Task: estimate the r2SCAN ΔSCF on r2SCAN+rVV10 geometries result for an Ir atom (bonded to 6 C, and to 3 Ir of the surface) of intact adsorbed (1,3-cyclohexadiene)(methylcyclopentadienyl)iridium on clean Ir(111) (areal coverage of 0.98 per square nanometer) (remark: not checked against measurements; partly dissociated, with a bond stretched by over 18%; less sure for a transition metal in a compound).
Answer: core-level Ir 4f7/2 binding-energy shift (relative to Ir bonded to 9 C in gaseous Ir(MeCp)(chd), after adding the adsorbate-free surface's work function) 0.15 eV, initial-state part of the Ir 4f7/2 shift (relative to Ir bonded to 9 C in gaseous Ir(MeCp)(chd), after adding the adsorbate-free surface's work function) 2.80 eV and final-state (screening) part of the Ir 4f7/2 shift (relative to Ir bonded to 9 C in gaseous Ir(MeCp)(chd), after adding the adsorbate-free surface's work function) -2.65 eV

Q: What does HSE06 ΔSCF on r2SCAN+rVV10 geometries give for an Ir atom (bonded to 9 C) of gaseous (1,3-cyclohexadiene)(methylcyclopentadienyl)iridium (Ir(MeCp)(chd)) (isolated-molecule calculation) (remark: its lab check passed, but lacked some of these elements; less sure for a transition metal in a compound)?
A: The core-level Ir 4f7/2 binding-energy shift (relative to Ir bonded to 6 O in gaseous Ir(acac)3) is -0.94 eV.